Crystal, Symmetry, Case, Theory, Remark, Result
Al2O3-covered 4H-SiC(0001), -, Al atom (bonded to 5 O at 1.82 to 2.01 Å; 1.7 Å from the defect's centre; 1.9 Å into the amorphous Al2O3 from the interface at the C face (000-1) of 4H-SiC) at an O vacancy (charge +2; 2.1 Å into the amorphous Al2O3 from the interface at the C face (000-1) of 4H-SiC) in a stack, r2SCAN ΔSCF on HSE06 geometries, atoms' shifts narrowly missed their lab check; one small model of the interface; includes a wider rearrangement of the stack; the frozen core made Al's shifts 12% off in test molecules, ΔBE(Al 2p) vs. the interior mean of defect-free amorphous Al2O3 0.93 eV
amorphous Al2O3 film on a β-Ga2O3(-201) substrate, -, Al atom (bonded to 5 O at 1.80 to 1.90 Å; 3.4 Å from the defect's centre; 4.0 Å into the amorphous Al2O3 from the interface) at an O vacancy (charge 0; 1.9 Å into the amorphous Al2O3 from the interface) in a stack, HSE06 ΔSCF, atoms' shifts narrowly missed their lab check; one small model of the interface; the glass has partly ordered; the frozen core made Al's shifts 12% off in test molecules, ΔBE(Al 2p) vs. the interior mean of defect-free amorphous Al2O3 -0.38 eV
cubic AlAs, -, "aluminum vacancy paired with a hydrogen interstitial defect, charge -2, atom: Al with 4 As at 2.41 to 2.49 Å, 3.9 Å from the defect", HSE06 ΔSCF on r2SCAN geometries, "such values missed their lab check, which had only other elements; one k-point can split like atoms by about 0.3 eV", Al 2p core-level shift (CLS) referenced to the ideal bulk crystal -0.79 eV
sapphire (Al2O3), -, "fluorine atom occupying an oxygen lattice site paired with a lanthanum atom occupying an aluminum lattice site, charge -1, atom: Al with 1 F at 1.81 Å and 5 O at 1.86 to 2.04 Å, 1.8 Å from the defect", r2SCAN ΔSCF, "such values missed their lab check, which had only other elements", "Al 2p core-level shift (CLS) referenced to the ideal bulk crystal -0.74 eV; initial-state component of the aluminum 2p XPS chemical shift, referenced to the defect-free host -0.14 eV; final-state contribution to the Al 2p core-level shift relative to the perfect crystal -0.60 eV"
Al2O3 on As-terminated In0.5Ga0.5As(001), -, "Al atom (bonded to 5 O at 1.84 to 2.21 Å and 1 As at 2.59 Å; bonded to the added O; 1.3 Å into the amorphous Al2O3 from the interface) at an As dangling bond (backed by one Al, one Ga and one In) with added OH (charge -2; 0.1 Å into the In0.5Ga0.5As from the interface) in a stack", HSE06 ΔSCF, atoms' shifts narrowly missed their lab check; one small model of the interface; the alloy is an ordered stand-in; the passivant doesn't stay bonded at the defect; the defect has rebonded away from its first site; the frozen core made Al's shifts 12% off in test molecules, "ΔBE (Al 2p, same atom, with defect minus without) -0.79 eV"
amorphous HfO2 on amorphous Al2O3, -, Al atom (bonded to 5 O at 1.78 to 1.98 Å; 6.4 Å from the defect's centre; 2.1 Å into the amorphous Al2O3 from the interface) at interstitial H (charge -1; 2.3 Å into the amorphous HfO2 from the interface) in a stack, PBEsol ΔSCF on HSE06 geometries, atoms' shifts narrowly missed their lab check; one small model of the interface; the frozen core made Al's shifts 12% off in test molecules, "ΔBE (Al 2p, same atom, with defect minus without) -0.11 eV; contribution of initial-state effects to the aluminum 2p XPS shift compared with the same atom without the defect -0.11 eV; core-hole screening contribution to the Al 2p shift with respect to the same atom in the absence of the defect 0.00 eV"
amorphous ZrO2 on amorphous Al2O3, -, Al atom (bonded to 5 O at 1.76 to 2.22 Å; 2.4 Å from the defect's centre; 4.2 Å into the amorphous Al2O3 from the interface) at an O vacancy (charge +2; 3.0 Å into the amorphous Al2O3 from the interface) in a stack, HSE06 ΔSCF, atoms' shifts narrowly missed their lab check; one small model of the interface; includes a wider rearrangement of the stack; the frozen core made Al's shifts 12% off in test molecules, "ΔBE (Al 2p, same atom, with defect minus without) 0.89 eV"
polar-oriented Al0.25Ga0.75N with SiO2 overlayers, -, Al atom (bonded to 4 N at 1.80 to 1.91 Å; 1.8 Å from the defect's centre; 1.4 Å into the Al0.25Ga0.75N from the interface at the N face (000-1) of Al0.25Ga0.75N) at an N dangling bond (backed by two Al and one Ga) (charge -1; 1.1 Å into the Al0.25Ga0.75N from the interface at the N face (000-1) of Al0.25Ga0.75N) in a stack, PBEsol ΔSCF on HSE06 geometries, atoms' shifts narrowly missed their lab check; one small model of the interface; the frozen core made Al's shifts 12% off in test molecules, ΔEB(Al 2p) with respect to the mean EB inside the Al0.25Ga0.75N without the defect -1.01 eV; initial-state contribution to the Al 2p core-level shift relative to the mean line position inside defect-free Al0.25Ga0.75N -1.14 eV; core-hole relaxation part of the Al 2p chemical shift with respect to the mean line inside the defect-free Al0.25Ga0.75N 0.13 eV
hafnon (HfSiO4), -, "aluminum atom occupying a silicon lattice site paired with a titanium atom occupying a hafnium lattice site, charge -1, atom: Al with 4 O at 1.72 to 1.75 Å, part of the defect", r2SCAN ΔSCF, "such values missed their lab check, which had only other elements", "Al 2p core-level binding energy shift relative to substitutional Al on the Si site in charge state -1 0.18 eV; initial-state component of the Al 2p XPS chemical shift, referenced to aluminum substituting for silicon in the -1 charge state 0.24 eV; final-state relaxation contribution to the Al 2p BE shift (reference: Al on the Si sublattice at charge -1) -0.06 eV"
a-Al2O3 on a-In3GaZn2O8, -, Al atom (bonded to 4 O at 1.74 to 1.80 Å; 4.0 Å from the defect's centre; 4.9 Å into the amorphous Al2O3 from the interface) at an O vacancy with added H (charge +3; 4.7 Å into the amorphous Al2O3 from the interface) in a stack, PBEsol ΔSCF on HSE06 geometries, atoms' shifts narrowly missed their lab check; one small model of the interface; includes a wider rearrangement of the stack; atoms move off their sites; the passivant doesn't stay bonded at the defect; the frozen core made Al's shifts 12% off in test molecules, "ΔBE (Al 2p, same atom, with defect minus without) 1.19 eV; contribution of initial-state effects to the aluminum 2p XPS shift compared with the same atom without the defect 1.15 eV; core-hole screening contribution to the Al 2p shift with respect to the same atom in the absence of the defect 0.04 eV"
amorphous Al2O3 film on bixbyite-phase In2O3(001), -, Al atom (bonded to 5 O at 1.74 to 2.03 Å; 3.8 Å from the defect's centre; 1.4 Å into the amorphous Al2O3 from the interface) at an O vacancy with 2 N in place of 2 O beside it (charge +4; 0.9 Å into the amorphous Al2O3 from the interface) in a stack, PBEsol ΔSCF on HSE06 geometries, atoms' shifts narrowly missed their lab check; one small model of the interface; includes a wider rearrangement of the stack; atoms move off their sites; the frozen core made Al's shifts 12% off in test molecules, "ΔBE (Al 2p, same atom, with defect minus without) 1.17 eV; contribution of initial-state effects to the aluminum 2p XPS shift compared with the same atom without the defect 1.22 eV; core-hole screening contribution to the Al 2p shift with respect to the same atom in the absence of the defect -0.05 eV"
4H-SiC, -, "aluminum atom occupying a silicon lattice site paired with a chlorine atom occupying a carbon lattice site, 4H polytype, charge 0, on the Si site with 4 C at 1.89 to 1.90 Å and the C site with 4 Si at 1.88 to 1.90 Å, atom: Al with 3 C at 1.91 Å and 1 Cl at 2.28 Å, part of the defect", PBEsol ΔSCF on r2SCAN geometries, "such values missed their lab check, which had only other elements", Al 2p core-level binding energy shift relative to substitutional Al on the Si site in charge state -1 1.28 eV
a-Al2O3 on a-InGaZn4O7, -, Al atom (bonded to 5 O at 1.82 to 1.92 Å; 4.6 Å from the defect's centre; 2.2 Å into the amorphous Al2O3 from the interface) at an O vacancy with added H (charge +3; 2.6 Å into the amorphous Al2O3 from the interface) in a stack, PBEsol ΔSCF on HSE06 geometries, atoms' shifts narrowly missed their lab check; one small model of the interface; includes a wider rearrangement of the stack; atoms move off their sites; the passivant doesn't stay bonded at the defect; the frozen core made Al's shifts 12% off in test molecules, "ΔBE(Al 2p) vs. the interior mean of defect-free amorphous Al2O3 0.47 eV; aluminum 2p chemical shift excluding final-state screening, referred to the average photoemission line inside the amorphous Al2O3 film without the defect 0.59 eV; core-hole relaxation contribution to the Al 2p chemical shift vs. the defect-free a-Al2O3 interior average -0.12 eV"
rhombohedral LaAlO3, R-3c, "N on O's site next to a vacancy of O, charge +3, atom: Al with 4 O at 1.75 to 1.84 Å and 1 N at 1.87 Å, 1.9 Å from the defect", HSE06 ΔSCF on r2SCAN geometries, "such values missed their lab check, which had only other elements", Al 2p core-level shift (CLS) referenced to the ideal bulk crystal 0.02 eV
diamond cubic Si, Fd-3m, "Al on Si's site next to interstitial Ni, charge -1, atom: Al with 4 Si at 2.38 to 2.48 Å and 1 Ni at 2.39 Å, part of the defect", HSE06 ΔSCF on r2SCAN geometries, "such values missed their lab check, which had only other elements; one k-point can split like atoms by about 0.3 eV", Al 2p core-level binding energy shift relative to substitutional Al on the Si site in charge state -1 0.11 eV
w-AlN, -, "yttrium atom occupying an aluminum lattice site paired with a nitrogen vacancy, charge +3, atom: Al with 4 N at 1.83 to 2.10 Å and 3 Al at 2.60 Å, 2.7 Å from the defect", HSE06 ΔSCF on r2SCAN geometries, "such values missed their lab check, which had only other elements", Al 2p core-level shift (CLS) referenced to the ideal bulk crystal 1.77 eV
monoclinic HfO2, "P21/c, No. 14", "aluminum atom occupying a hafnium lattice site paired with a niobium atom occupying a hafnium lattice site, charge 0, atom: Al with 6 O at 1.85 to 2.07 Å, part of the defect", HSE06 ΔSCF on r2SCAN geometries, "such values missed their lab check, which had only other elements", Al 2p core-level binding energy shift relative to substitutional Al on the Hf site in charge state -1 0.13 eV
a-Al2O3 on a-InGa3Zn2O8, -, Al atom (bonded to 5 O at 1.78 to 2.02 Å; 4.0 Å from the defect's centre; 0.1 Å into the amorphous InGa3Zn2O8 from the interface) at an O vacancy with added S (charge +6; 0.3 Å into the amorphous InGa3Zn2O8 from the interface) in a stack, PBEsol ΔSCF on HSE06 geometries, atoms' shifts narrowly missed their lab check; one small model of the interface; includes a wider rearrangement of the stack; an unsure alignment; atoms move off their sites; the passivant doesn't stay bonded at the defect; the frozen core made Al's shifts 12% off in test molecules; includes this model's interface dipole, "ΔBE(Al 2p) vs. the interior mean of defect-free amorphous Al2O3 0.52 eV; aluminum 2p chemical shift excluding final-state screening, referred to the average photoemission line inside the amorphous Al2O3 film without the defect 0.75 eV; core-hole relaxation contribution to the Al 2p chemical shift vs. the defect-free a-Al2O3 interior average -0.23 eV"
Al2O3 on GaN(0001), -, Al atom (bonded to 5 O at 1.81 to 1.98 Å; 2.3 Å from the defect's centre; 2.2 Å into the amorphous Al2O3 from the interface at the Ga face (0001) of GaN) at an O vacancy (charge +2; 1.1 Å into the amorphous Al2O3 from the interface at the Ga face (0001) of GaN) in a stack, r2SCAN ΔSCF on HSE06 geometries, atoms' shifts narrowly missed their lab check; one small model of the interface; the glass has partly ordered; includes a wider rearrangement of the stack; the frozen core made Al's shifts 12% off in test molecules, ΔBE(Al 2p) vs. the interior mean of defect-free amorphous Al2O3 0.68 eV
Al2O3/Al0.25Ga0.75N(0001) stack, -, "Al atom (bonded to 1 H at 1.78 Å, 3 O at 1.83 to 2.17 Å and 1 N at 1.91 Å; 1.9 Å from the defect's centre; 1.1 Å into the amorphous Al2O3 from the interface at the N face (000-1) of Al0.25Ga0.75N) at an O vacancy (charge 0; 1.7 Å into the amorphous Al2O3 from the interface at the N face (000-1) of Al0.25Ga0.75N) in a stack", HSE06 ΔSCF, atoms' shifts narrowly missed their lab check; one small model of the interface; the glass has partly ordered; atoms move off their sites; a bond of the stack has broken; the frozen core made Al's shifts 12% off in test molecules, "ΔBE (Al 2p, same atom, with defect minus without) 0.39 eV"
MgO, Fm-3m, "Al on Mg's site next to Na on Mg's site, charge 0, atom: Al with 6 O at 1.94 to 2.01 Å, part of the defect", r2SCAN ΔSCF, "such values missed their lab check, which had only other elements", "Al 2p core-level binding energy shift relative to substitutional Al on the Mg site in charge state +1 -0.42 eV; initial-state component of the Al 2p XPS chemical shift, referenced to aluminum substituting for magnesium in the +1 charge state -0.42 eV; final-state relaxation contribution to the Al 2p BE shift (reference: Al on the Mg sublattice at charge +1) 0.00 eV"
Al0.25Ga0.75As coherently grown on (001)-oriented GaAs, -, Al atom (bonded to 1 Ga at 2.41 Å and 3 As at 2.46 Å; bonded to the added Ga; 3.5 Å into the Al0.25Ga0.75As from the interface) at Ga on As's site (charge -1; spin moment 1 μB; 4.9 Å into the Al0.25Ga0.75As from the interface) in a stack, PBEsol ΔSCF on HSE06 geometries, atoms' shifts narrowly missed their lab check; one small model of the interface; the alloy is an ordered stand-in; the mean of any spin-split line; not converged with the cell's size; the frozen core made Al's shifts 12% off in test molecules, "ΔBE (Al 2p, same atom, with defect minus without) -0.91 eV"
polar-oriented Al0.25Ga0.75N with Si3N4 overlayers, -, Al atom (bonded to 3 N at 1.76 to 1.89 Å; 2.2 Å from the defect's centre; 1.0 Å into the Al0.25Ga0.75N from the interface at the N face (000-1) of Al0.25Ga0.75N) at an N vacancy (charge +3; 3.3 Å into the Al0.25Ga0.75N from the interface at the N face (000-1) of Al0.25Ga0.75N) in a stack, r2SCAN ΔSCF on HSE06 geometries, atoms' shifts narrowly missed their lab check; one small model of the interface; the frozen core made Al's shifts 12% off in test molecules; not converged with the cell's size, "ΔBE (Al 2p, same atom, with defect minus without) 1.08 eV"
monoclinic HfO2(001) sandwiched between Ti3AlC(001) electrodes, -, Al atom (bonded to 11 Ti at 2.81 to 2.97 Å; 3.1 Å from the defect's centre; 4.1 Å into the electrode from the electrode's other outer plane) at a Ti vacancy (4.1 Å into the electrode from the electrode's outer plane) in a stack, r2SCAN ΔSCF, atoms' shifts narrowly missed their lab check; one small model of the interface; the stack's own moments are left out; the frozen core made Al's shifts 12% off in test molecules, "ΔBE (Al 2p, same atom, with defect minus without) -0.29 eV"